Relaxed structures from a DFT study of these cases:
- O on C's site with added H near the interface of SiO2 on the polar faces of 4H-SiC
- O on C's site near the interface of SiO2 on the polar faces of 4H-SiC

They can include metastable forms and reference structures, such as a clean host or a free molecule. Learned potentials proposed many of the starting structures, and made any amorphous part.

A periodic cell (C90H9O64Si120, charge +3), relaxed in HSE06:
283
Lattice="11.0972 0 0 -0.4268 11.089 0 -0.8096 0.6209 25.9901" pbc="T T T"
C 4.063 4.622 0.505
C 4.934 1.621 0.647
C 3.173 7.611 0.626
C 7.966 1.031 0.728
C 0.971 5.287 0.72
C 6.159 6.851 0.702
C 8.277 9.014 0.703
C 10.852 0.098 0.767
C 1.888 2.367 0.761
C 10.014 3.036 0.794
C 7.034 3.877 0.779
C 9.187 6.054 0.807
C 0.185 8.276 0.807
C 5.308 9.802 0.781
C 2.32 10.545 0.758
Si 3.631 2.887 1.213
Si 2.755 5.84 1.152
Si 6.598 2.161 1.333
Si 5.738 5.119 1.277
Si 7.856 7.307 1.339
Si 4.879 8.07 1.318
Si 1.899 8.803 1.328
Si 7.039 10.31 1.252
Si 4.036 11.028 1.343
Si 1.459 0.645 1.363
Si 0.606 3.566 1.37
Si 8.74 4.305 1.379
Si -0.223 6.571 1.428
Si 9.982 9.484 1.364
Si 9.636 1.348 1.486
C 2.754 5.831 3.122
C 6.599 2.137 3.233
C 3.622 2.885 3.158
C 5.731 5.101 3.192
C 7.878 7.304 3.235
C 4.881 8.056 3.215
C 1.908 8.788 3.229
C 7.038 10.296 3.187
C 4.039 11.019 3.236
C 1.468 0.65 3.257
C 9.603 1.372 3.332
C 0.619 3.595 3.263
C 8.736 4.345 3.263
C -0.218 6.558 3.291
C 10 9.505 3.258
Si 6.178 0.411 3.829
Si 3.186 1.162 3.813
Si 5.317 3.378 3.804
Si 2.341 4.117 3.786
Si 7.44 5.582 3.839
Si 4.45 6.327 3.805
Si 1.5 7.056 3.836
Si 6.595 8.557 3.818
Si 3.609 9.287 3.837
Si 0.21 1.88 3.894
Si 8.305 2.621 3.864
Si 10.444 4.833 3.871
Si 9.583 7.788 3.874
Si 0.618 10.003 3.852
Si 8.728 10.734 3.882
C 6.175 0.403 5.741
C 3.184 1.155 5.738
C 5.324 3.373 5.726
C 2.34 4.119 5.72
C 7.444 5.582 5.747
C 4.456 6.329 5.729
C 1.497 7.055 5.748
C 6.592 8.552 5.733
C 0.202 1.88 5.786
C 8.308 2.622 5.764
C 10.439 4.84 5.765
C 9.586 7.79 5.77
C 3.607 9.28 5.751
C 0.62 9.999 5.762
C 8.726 10.74 5.777
Si 1.474 0.63 6.331
Si 6.603 2.128 6.308
Si 3.619 2.89 6.276
Si 0.629 3.622 6.326
Si 5.735 5.106 6.343
Si 4.04 10.997 6.313
Si 9.579 1.377 6.368
Si 8.728 4.352 6.362
Si 2.768 5.835 6.37
Si -0.214 6.567 6.359
Si 7.867 7.315 6.35
Si 4.892 8.051 6.356
Si 1.909 8.776 6.373
Si 10.007 9.511 6.382
Si 7.021 10.259 6.377
C 6.598 2.124 8.249
C 0.644 3.612 8.238
C 5.729 5.098 8.247
C -0.206 6.564 8.249
C 7.863 7.32 8.237
C 1.469 0.614 8.264
C 9.573 1.381 8.259
C 3.617 2.873 8.253
C 8.737 4.342 8.259
C 2.765 5.82 8.289
C 4.889 8.056 8.268
C 1.913 8.781 8.28
C 10.011 9.518 8.279
C 7.016 10.271 8.286
C 4.035 10.994 8.272
Si 4.896 1.627 8.581
Si 1.895 2.333 8.613
Si 6.998 3.864 8.835
Si 9.165 6.108 8.825
Si 7.879 0.896 8.912
Si 10.038 3.09 8.856
Si 4.048 4.609 8.917
Si 1.057 5.341 8.914
Si 6.17 6.828 8.888
Si 3.196 7.552 8.918
Si 0.199 8.287 8.898
Si 8.298 9.03 8.9
Si 5.326 9.765 8.916
Si 2.334 10.493 8.902
Si -0.69 11.242 8.898
H 2.009 3.155 10.14
C 10.071 3.087 10.726
C 6.964 3.828 10.696
C 9.161 6.117 10.676
C 7.845 0.929 10.832
C 4.058 4.565 10.84
C 1.053 5.327 10.837
C 6.165 6.838 10.789
C 3.199 7.556 10.828
C 0.2 8.3 10.791
C 8.293 9.049 10.798
C 5.301 9.821 10.828
C 2.349 10.558 10.795
C -0.675 11.279 10.791
C 1.96 2.451 10.992
O 4.871 1.668 11.111
Si 8.742 4.355 11.111
Si 1.452 0.655 11.411
Si 5.783 5.108 11.416
Si -0.259 6.565 11.413
Si 7.886 7.301 11.401
Si 1.901 8.787 11.433
Si 10.012 9.537 11.405
Si 9.587 1.429 11.483
Si 6.687 2.196 11.536
Si 2.762 5.837 11.486
Si 4.898 8.059 11.488
Si 7.026 10.274 11.464
Si 0.551 3.668 11.579
Si 4.006 10.934 11.555
Si 3.633 2.957 11.669
C 8.743 4.337 12.833
C 1.483 0.7 13.256
C 5.822 5.085 13.283
C -0.285 6.538 13.307
C 7.904 7.272 13.287
C 1.883 8.805 13.296
C 10.02 9.565 13.264
C 7.022 10.282 13.339
C 9.584 1.454 13.446
C 6.621 2.181 13.411
C 2.788 5.859 13.379
C 4.922 8.06 13.415
C 4.023 10.988 13.42
C 3.61 2.927 13.542
C 0.551 3.642 13.476
Si 7.64 5.447 13.81
Si 8.373 2.892 13.915
Si 10.182 4.815 13.892
Si 1.419 7.08 13.916
Si 9.596 7.824 13.862
Si 0.617 10.052 13.894
Si 6.183 0.42 14.008
Si 3.158 1.141 14.009
Si 0.222 1.875 14.031
Si 5.379 3.439 14.036
Si 4.563 6.305 13.954
Si 6.671 8.524 13.983
Si 8.734 10.77 13.955
Si 2.237 4.222 14.111
Si 3.553 9.2 14.07
C 8.707 4.425 15.157
H 1.264 7.156 15.362
O 9.542 7.949 15.481
O 0.663 10.224 15.523
O 6.049 0.452 15.602
O 2.947 1.007 15.616
O 5.56 3.662 15.639
O 4.815 6.171 15.565
O 6.999 8.559 15.597
O 8.738 10.505 15.57
O 0.441 1.659 15.665
O 1.974 4.501 15.697
O 3.316 8.936 15.664
H 8.681 4.463 16.242
Si 8.491 8.999 16.16
Si 1.519 0.534 16.262
Si 5.197 4.945 16.577
Si 2.391 5.15 17.148
O 2.433 6.762 17.088
Si 6.23 0.745 17.184
H 10.439 1.864 17.177
Si 3.074 8.253 17.151
O 7.471 1.762 17.317
O 3.873 4.582 17.409
O 6.267 5.318 17.704
O 8.755 8.936 17.714
O 4.898 1.46 17.764
O 4.539 8.187 17.796
O 1.21 11.491 17.846
O 6.078 10.389 17.859
O 10.021 1.549 17.982
O 2.076 9.114 18.072
Si 8.603 2.16 18.409
O 1.5 4.593 18.36
O 8.702 3.783 18.503
O 8.944 6.474 18.714
Si 5.578 9.065 18.66
Si 8.387 7.975 18.966
Si 1.467 10.317 18.977
O 6.776 8.065 19.056
Si 4.557 2.219 19.167
O 2.997 2.61 19.267
Si 5.887 5.043 19.308
O 5.491 3.487 19.414
Si 8.705 5.068 19.499
Si 1.89 3.699 19.68
O 0.054 10.008 19.665
O 8.153 1.457 19.789
H 4.832 5.929 19.787
O 4.847 9.563 19.988
O 0.543 2.983 20.209
O 7.24 5.221 20.169
O 2.501 10.66 20.186
O 4.953 1.164 20.308
O 9.042 8.584 20.288
O 9.814 4.841 20.636
Si 4.052 10.765 20.691
Si 10.083 9.685 20.836
O 2.446 4.648 20.893
Si 8.669 1.162 21.289
Si -0.505 3.585 21.303
O 9.242 10.977 21.317
O 9.535 2.46 21.738
O 1.059 6.694 21.763
O -0.236 9.016 22.086
O 7.352 0.928 22.22
Si 1.655 5.244 22.182
O 4.523 10.665 22.235
O 0.417 4.213 22.499
Si 0.197 7.629 22.76
Si 5.63 11.516 23.07
O 9.975 6.784 23.217
O 2.533 5.503 23.518
O 5.231 1.556 23.848
O 8.826 4.455 24.125
O 1.142 7.909 24.055
O 4.116 3.69 24.234
O 9.763 2.022 24.332
O 5.088 5.977 24.326
O 3.94 8.169 24.278
O 6.686 8.231 24.292
O 2.394 10.106 24.344
O 6.167 10.642 24.311
O 0.002 11.232 24.343
O 2.623 1.575 24.377
O 8.717 10.36 24.351
Si 9.594 5.867 24.476
Si 3.685 5.167 24.598
Si 4.079 2.193 24.742
Si 5.325 7.503 24.815
Si 2.443 8.549 24.756
Si 7.319 9.658 24.83
Si 1.503 11.309 24.896
Si 9.634 11.615 24.885
Si 8.797 3.11 25.049
O -0.099 5.643 25.307
O 7.451 2.129 25.35
O 8.567 6.759 25.372
H 0.996 2.997 25.656
H 6.255 4.489 25.673
H -0.644 8.848 25.702
H 4.469 10.431 25.678

A periodic cell (C90H9O64Si120, charge +2, net moment 1 μB), relaxed in HSE06:
283
Lattice="11.0972 0 0 -0.4268 11.089 0 -0.8096 0.6209 25.9901" pbc="T T T"
C 4.062 4.623 0.499
C 4.932 1.622 0.638
C 3.172 7.612 0.618
C 7.964 1.031 0.72
C 0.97 5.288 0.714
C 6.159 6.851 0.693
C 8.276 9.014 0.696
C 2.319 10.546 0.748
C 10.851 0.097 0.758
C 1.886 2.368 0.751
C 10.012 3.037 0.784
C 7.033 3.877 0.768
C 9.185 6.054 0.799
C 0.183 8.276 0.797
C 5.307 9.802 0.772
Si 2.754 5.842 1.149
Si 3.628 2.887 1.211
Si 6.597 2.161 1.328
Si 5.738 5.12 1.274
Si 7.855 7.308 1.337
Si 4.879 8.071 1.314
Si 1.897 8.803 1.323
Si 7.037 10.311 1.251
Si 4.035 11.028 1.338
Si 1.458 0.646 1.358
Si 0.604 3.566 1.365
Si 8.737 4.307 1.373
Si -0.225 6.573 1.423
Si 9.981 9.484 1.362
Si 9.634 1.348 1.48
C 3.621 2.887 3.146
C 2.752 5.834 3.11
C 1.467 0.65 3.246
C 6.599 2.138 3.22
C 8.734 4.348 3.25
C 5.731 5.102 3.182
C 7.877 7.305 3.229
C 4.882 8.056 3.205
C 1.905 8.788 3.217
C 7.037 10.296 3.179
C 4.038 11.018 3.224
C 9.603 1.371 3.32
C 0.616 3.597 3.251
C -0.22 6.561 3.283
C 9.998 9.506 3.251
Si 6.176 0.412 3.828
Si 3.186 1.162 3.81
Si 5.317 3.379 3.802
Si 2.339 4.121 3.779
Si 7.437 5.582 3.838
Si 4.45 6.328 3.803
Si 1.499 7.057 3.833
Si 6.593 8.558 3.818
Si 3.607 9.285 3.832
Si 0.618 10.004 3.848
Si 0.209 1.88 3.887
Si 8.307 2.622 3.858
Si 10.44 4.836 3.864
Si 9.581 7.79 3.873
Si 8.726 10.735 3.88
C 6.175 0.402 5.727
C 3.183 1.153 5.721
C 8.314 2.624 5.741
C 5.326 3.374 5.709
C 2.337 4.124 5.694
C 7.441 5.583 5.743
C 4.456 6.328 5.723
C 1.495 7.057 5.743
C 6.591 8.553 5.729
C 3.606 9.275 5.729
C 0.202 1.881 5.776
C 10.432 4.847 5.754
C 9.584 7.793 5.766
C 0.619 9.998 5.754
C 8.725 10.742 5.772
Si 1.478 0.629 6.32
Si 6.606 2.128 6.311
Si 3.62 2.89 6.274
Si 0.626 3.631 6.305
Si 5.731 5.1 6.345
Si 4.04 10.994 6.32
Si 9.576 1.382 6.364
Si 8.724 4.349 6.358
Si 2.767 5.832 6.364
Si -0.215 6.57 6.358
Si 7.864 7.315 6.351
Si 4.888 8.053 6.353
Si 1.914 8.778 6.369
Si 10.006 9.515 6.382
Si 7.015 10.265 6.377
C 6.618 2.13 8.193
C 3.605 2.886 8.193
C 0.63 3.627 8.22
C 5.725 5.091 8.25
C -0.207 6.567 8.246
C 7.861 7.322 8.237
C 4.03 10.974 8.215
C 1.473 0.621 8.256
C 9.575 1.382 8.256
C 8.733 4.345 8.255
C 2.766 5.821 8.286
C 4.889 8.054 8.266
C 1.912 8.785 8.278
C 10.011 9.523 8.278
C 7.012 10.276 8.286
Si 1.892 2.358 8.509
Si 4.899 1.627 8.656
Si 10.034 3.092 8.849
Si 6.993 3.842 8.831
Si 9.163 6.107 8.823
Si 7.865 0.914 8.904
Si 4.038 4.588 8.914
Si 1.06 5.342 8.909
Si 6.165 6.822 8.886
Si 3.195 7.553 8.914
Si 0.201 8.291 8.895
Si 8.294 9.037 8.898
Si 5.309 9.779 8.907
Si 2.356 10.504 8.895
Si -0.683 11.25 8.899
H 2.255 2.908 10.108
C 10.078 3.089 10.721
C 6.96 3.816 10.701
C 9.161 6.114 10.675
C 7.838 0.935 10.837
C 1.058 5.33 10.829
C 6.164 6.836 10.791
C 3.202 7.553 10.827
C 0.205 8.301 10.79
C 8.295 9.051 10.798
C 5.298 9.832 10.833
C 2.363 10.56 10.801
C -0.664 11.282 10.796
C 4.056 4.547 10.854
C 1.977 2.436 11.069
Si 8.74 4.347 11.108
Si 1.472 0.652 11.434
O 4.875 1.675 11.384
Si 5.782 5.1 11.417
Si -0.255 6.563 11.405
Si 7.886 7.3 11.396
Si 1.909 8.791 11.431
Si 10.017 9.54 11.402
Si 9.588 1.431 11.476
Si 2.767 5.829 11.481
Si 4.898 8.065 11.483
Si 7.025 10.279 11.46
Si 6.664 2.189 11.568
Si 0.58 3.659 11.554
Si 4.014 10.96 11.585
Si 3.643 2.951 11.749
C 8.746 4.332 12.833
C 1.49 0.686 13.285
C 5.826 5.08 13.294
C -0.28 6.537 13.302
C 7.907 7.27 13.285
C 1.886 8.802 13.3
C 10.023 9.562 13.265
C 7.025 10.28 13.342
C 9.591 1.452 13.446
C 2.789 5.854 13.381
C 4.923 8.057 13.417
C 6.644 2.184 13.457
C 0.557 3.639 13.47
C 4.023 10.97 13.46
C 3.608 2.94 13.62
Si 7.648 5.444 13.808
Si 8.386 2.892 13.927
Si 10.192 4.812 13.881
Si 1.423 7.077 13.911
Si 9.6 7.82 13.857
Si 0.619 10.044 13.906
Si 6.188 0.416 14.025
Si 3.163 1.134 14.045
Si 0.228 1.872 14.029
Si 4.563 6.302 13.953
Si 6.672 8.522 13.978
Si 8.738 10.769 13.951
Si 5.392 3.439 14.072
Si 2.233 4.223 14.129
Si 3.555 9.196 14.079
C 8.729 4.432 15.157
H 1.267 7.153 15.358
O 9.543 7.944 15.48
O 0.653 10.209 15.542
O 6.057 0.428 15.624
O 4.801 6.175 15.572
O 6.998 8.555 15.597
O 8.739 10.502 15.571
O 2.943 0.989 15.652
O 0.435 1.654 15.672
O 5.594 3.679 15.674
O 1.942 4.522 15.713
O 3.312 8.924 15.675
H 8.71 4.479 16.242
Si 8.49 8.994 16.152
Si 1.505 0.525 16.271
Si 5.192 4.961 16.59
O 2.424 6.766 17.119
Si 6.232 0.744 17.195
H 10.426 1.849 17.155
Si 2.38 5.155 17.156
Si 3.072 8.253 17.158
O 7.472 1.762 17.325
O 3.863 4.583 17.412
O 6.246 5.348 17.73
O 8.744 8.933 17.712
O 4.901 1.469 17.77
O 4.538 8.187 17.807
O 6.075 10.398 17.894
O 1.19 11.491 17.859
O 10.025 1.569 17.984
O 2.084 9.121 18.088
Si 8.604 2.166 18.41
O 1.495 4.595 18.375
O 8.688 3.789 18.513
O 8.934 6.477 18.724
Si 5.57 9.067 18.675
Si 8.379 7.98 18.967
Si 1.463 10.322 18.984
O 6.769 8.07 19.075
Si 4.556 2.223 19.171
O 2.995 2.609 19.278
Si 5.876 5.053 19.328
O 5.483 3.495 19.428
Si 8.695 5.072 19.508
Si 1.888 3.699 19.688
O 0.052 10.003 19.674
O 8.159 1.461 19.792
H 4.822 5.931 19.825
O 4.828 9.555 20.002
O 0.541 2.983 20.22
O 7.233 5.225 20.186
O 2.492 10.673 20.198
O 4.955 1.163 20.309
O 9.035 8.59 20.29
O 9.809 4.843 20.641
Si 4.044 10.769 20.697
Si 10.078 9.686 20.841
O 2.446 4.646 20.901
Si 8.669 1.165 21.291
Si -0.508 3.589 21.308
O 9.242 10.98 21.322
O 9.532 2.464 21.742
O 1.055 6.695 21.76
O -0.243 9.015 22.09
O 7.349 0.932 22.217
Si 1.653 5.247 22.186
O 4.518 10.672 22.24
O 0.414 4.217 22.504
Si 0.193 7.628 22.761
Si 5.628 11.522 23.073
O 9.97 6.782 23.21
O 2.53 5.512 23.519
O 5.233 1.568 23.844
O 8.826 4.453 24.115
O 1.14 7.908 24.052
O 4.103 3.692 24.221
O 9.763 2.022 24.325
O 5.085 5.978 24.316
O 3.937 8.169 24.269
O 6.68 8.236 24.281
O 2.388 10.104 24.332
O 8.714 10.362 24.341
O 6.167 10.646 24.308
O 0 11.233 24.333
O 2.625 1.571 24.364
Si 9.589 5.866 24.473
Si 3.683 5.169 24.599
Si 4.075 2.197 24.739
Si 5.323 7.503 24.811
Si 2.442 8.55 24.754
Si 7.318 9.66 24.828
Si 1.501 11.308 24.891
Si 9.633 11.615 24.881
Si 8.797 3.109 25.045
O 7.451 2.128 25.339
O -0.102 5.649 25.298
O 8.559 6.758 25.361
H 0.994 2.998 25.646
H 6.253 4.49 25.664
H -0.649 8.85 25.693
H 4.469 10.43 25.67

A periodic cell (C90H9O64Si120, charge +1), relaxed in HSE06:
283
Lattice="11.0972 0 0 -0.4268 11.089 0 -0.8096 0.6209 25.9901" pbc="T T T"
C 4.074 4.617 0.52
C 3.182 7.607 0.636
C 7.98 1.031 0.737
C 4.947 1.619 0.658
C 0.984 5.285 0.732
C 6.17 6.846 0.71
C 8.287 9.015 0.705
C 10.867 0.097 0.774
C 1.902 2.365 0.773
C 10.031 3.036 0.802
C 7.048 3.875 0.786
C 9.199 6.053 0.813
C 0.197 8.273 0.813
C 5.32 9.801 0.788
C 2.332 10.544 0.769
Si 3.642 2.882 1.241
Si 2.766 5.835 1.178
Si 5.751 5.113 1.298
Si 4.89 8.069 1.333
Si 1.909 8.801 1.348
Si 7.05 10.31 1.27
Si 1.474 0.645 1.386
Si 6.612 2.16 1.352
Si 0.623 3.564 1.394
Si 8.754 4.305 1.393
Si -0.211 6.569 1.443
Si 7.868 7.306 1.35
Si 9.996 9.483 1.379
Si 4.048 11.027 1.363
Si 9.65 1.348 1.501
C 2.765 5.823 3.135
C 6.612 2.135 3.24
C 3.637 2.88 3.171
C 5.743 5.094 3.202
C 7.891 7.302 3.236
C 4.893 8.053 3.219
C 1.919 8.786 3.238
C 7.052 10.294 3.19
C 4.051 11.018 3.245
C 1.486 0.65 3.268
C 9.622 1.37 3.336
C 0.638 3.593 3.275
C 8.753 4.343 3.267
C -0.205 6.555 3.298
C 10.016 9.504 3.263
Si 6.19 0.409 3.849
Si 5.325 3.369 3.84
Si 2.361 4.106 3.829
Si 4.462 6.322 3.822
Si 6.607 8.554 3.828
Si 3.201 1.162 3.854
Si 0.229 1.879 3.92
Si 8.32 2.618 3.879
Si 10.462 4.828 3.893
Si 7.452 5.578 3.852
Si 1.513 7.053 3.854
Si 9.596 7.787 3.887
Si 3.621 9.285 3.856
Si 0.634 10.009 3.879
Si 8.743 10.733 3.894
C 6.19 0.396 5.742
C 5.331 3.359 5.747
C 7.453 5.577 5.748
C 4.466 6.322 5.729
C 6.604 8.547 5.731
C 3.204 1.152 5.763
C 0.222 1.882 5.796
C 8.326 2.618 5.758
C 2.367 4.1 5.754
C 10.462 4.833 5.775
C 1.511 7.052 5.754
C 9.599 7.79 5.772
C 3.622 9.277 5.751
C 0.638 10.014 5.779
C 8.741 10.738 5.776
Si 6.621 2.12 6.336
Si 1.498 0.654 6.4
Si 9.602 1.378 6.372
Si 3.638 2.864 6.395
Si 0.657 3.612 6.383
Si 8.745 4.347 6.362
Si 5.739 5.093 6.356
Si 2.779 5.823 6.389
Si -0.201 6.564 6.368
Si 7.877 7.31 6.354
Si 4.9 8.044 6.36
Si 1.923 8.779 6.383
Si 10.026 9.515 6.393
Si 7.034 10.257 6.381
Si 4.056 10.994 6.355
C 9.606 1.378 8.247
C 6.636 2.108 8.217
C 8.743 4.346 8.245
C 5.726 5.09 8.249
C -0.201 6.573 8.247
C 7.869 7.317 8.232
C 1.498 0.665 8.297
C 3.658 2.833 8.345
C 0.663 3.617 8.264
C 2.773 5.815 8.295
C 4.898 8.037 8.259
C 1.923 8.785 8.28
C 10.025 9.524 8.279
C 7.033 10.26 8.278
C 4.059 10.978 8.255
Si 4.975 1.577 8.812
Si 10.051 3.096 8.843
Si 7.002 3.845 8.806
Si 9.172 6.107 8.816
Si 7.919 0.891 8.891
Si 1.919 2.394 8.949
Si 4.04 4.578 8.947
Si 1.057 5.338 8.916
Si 6.173 6.809 8.883
Si 3.2 7.548 8.915
Si 0.21 8.293 8.895
Si 8.312 9.026 8.895
Si 5.335 9.745 8.902
Si 2.348 10.517 8.891
Si -0.644 11.253 8.903
O 5.335 1.283 10.516
C 10.014 3.095 10.704
C 6.936 3.807 10.659
C 9.152 6.114 10.664
C 7.941 0.889 10.809
C 1.032 5.353 10.827
C 6.161 6.797 10.781
C 3.192 7.572 10.823
C 0.204 8.308 10.787
C 8.305 9.026 10.789
C 5.333 9.738 10.814
C 2.37 10.578 10.781
C -0.646 11.267 10.795
C 1.819 2.448 10.855
C 4.005 4.59 10.868
Si 8.702 4.35 11.075
Si 1.472 0.697 11.417
Si 6.699 2.12 11.386
Si 5.746 5.07 11.4
Si -0.271 6.573 11.4
Si 7.874 7.286 11.385
Si 1.906 8.82 11.414
Si 10.017 9.541 11.392
Si 7.042 10.254 11.435
Si 4.066 10.933 11.448
Si 9.618 1.416 11.454
Si 0.529 3.653 11.471
Si 2.729 5.867 11.481
Si 4.906 8.029 11.466
Si 3.337 3.061 11.741
H 4.1 1.831 11.783
C 8.693 4.354 12.797
C 1.46 0.702 13.267
C 6.536 2.176 13.296
C 5.781 5.091 13.266
C -0.313 6.548 13.299
C 7.877 7.274 13.278
C 1.864 8.832 13.28
C 10.001 9.568 13.258
C 7.007 10.285 13.319
C 9.559 1.462 13.427
C 0.507 3.655 13.424
C 2.739 5.894 13.386
C 4.902 8.067 13.401
C 4.018 11.029 13.356
C 3.459 3.032 13.657
Si 8.315 2.891 13.842
Si 10.141 4.809 13.845
Si 7.596 5.446 13.787
Si 9.569 7.827 13.846
Si 6.158 0.439 13.95
Si 4.521 6.315 13.929
Si 1.387 7.117 13.905
Si 0.596 10.068 13.885
Si 8.714 10.781 13.929
Si 3.13 1.181 13.988
Si 0.2 1.895 14.004
Si 5.296 3.445 13.978
Si 6.648 8.533 13.961
Si 3.541 9.233 14.021
Si 2.139 4.276 14.149
C 8.658 4.407 15.116
H 1.225 7.232 15.349
O 4.778 6.169 15.544
O 9.514 7.954 15.471
O 0.624 10.221 15.527
O 6.055 0.504 15.559
O 2.949 0.96 15.603
O 5.555 3.645 15.592
O 6.974 8.575 15.585
O 3.319 8.978 15.633
O 8.716 10.522 15.554
O 0.436 1.678 15.651
O 1.78 4.613 15.721
Si 8.469 9.014 16.131
Si 1.505 0.538 16.232
H 8.632 4.43 16.201
Si 5.151 4.918 16.517
Si 6.21 0.785 17.138
H 10.403 1.835 17.108
Si 2.339 5.198 17.135
O 2.442 6.805 17.099
Si 3.077 8.296 17.11
O 7.444 1.802 17.319
O 3.805 4.548 17.321
O 4.875 1.491 17.736
O 6.207 5.307 17.663
O 8.74 8.959 17.692
O 1.612 0.425 17.829
O 4.539 8.228 17.767
O 6.061 10.435 17.833
O 10.008 1.583 17.95
O 2.088 9.151 18.054
Si 8.594 2.182 18.392
O 1.498 4.672 18.403
O 8.685 3.804 18.512
Si 5.571 9.108 18.628
O 8.922 6.497 18.714
Si 8.373 8.006 18.943
Si 1.462 10.346 18.95
O 6.764 8.106 19.042
Si 4.523 2.241 19.137
O 2.96 2.626 19.255
Si 5.842 5.068 19.264
O 5.438 3.518 19.407
Si 8.669 5.093 19.496
Si 1.876 3.733 19.684
H 4.788 5.963 19.734
O 0.058 10.018 19.658
O 8.167 1.471 19.779
O 4.842 9.598 19.965
O 7.19 5.253 20.135
O 0.514 3.033 20.202
O 2.491 10.69 20.17
O 4.936 1.194 20.283
O 9.033 8.61 20.269
O 9.758 4.867 20.657
Si 4.043 10.795 20.669
Si 10.085 9.696 20.824
O 2.451 4.638 20.924
Si 8.671 1.174 21.281
Si -0.532 3.618 21.304
O 9.251 10.992 21.313
O 9.527 2.475 21.74
O 1.069 6.698 21.772
O -0.242 9.012 22.072
O 7.349 0.938 22.204
Si 1.654 5.246 22.203
O 4.517 10.695 22.213
O 0.397 4.234 22.502
Si 0.202 7.636 22.766
Si 5.631 11.524 23.065
O 9.985 6.787 23.225
O 2.526 5.496 23.542
O 5.24 1.56 23.856
O 8.847 4.451 24.13
O 1.15 7.925 24.053
O 4.117 3.688 24.238
O 9.779 2.02 24.337
O 5.085 5.977 24.328
O 3.946 8.169 24.284
O 6.688 8.23 24.299
O 6.175 10.634 24.287
O 2.636 1.571 24.384
O 2.405 10.107 24.354
O 8.722 10.367 24.353
O 0.014 11.228 24.35
Si 9.608 5.867 24.49
Si 3.687 5.162 24.622
Si 4.088 2.193 24.761
Si 5.329 7.499 24.831
Si 2.452 8.551 24.774
Si 7.325 9.661 24.838
Si 1.513 11.308 24.916
Si 9.647 11.615 24.9
Si 8.817 3.109 25.065
O -0.083 5.655 25.313
O 7.468 2.127 25.355
O 8.572 6.754 25.374
H 1.011 2.996 25.669
H 6.269 4.487 25.682
H -0.631 8.846 25.709
H 4.479 10.432 25.685
